Simulation summary

KCrAs2S7 (C2), +2.4% biaxial strain in the (001) plane by PBEsol → mean electron mass 0.36 m_e
GaAlAs$_2$ (P3m1, No. 156), (0001) plane strained biaxially by -0.75% by HSE06@PBE → calculated smallest direct gap 1.626 eV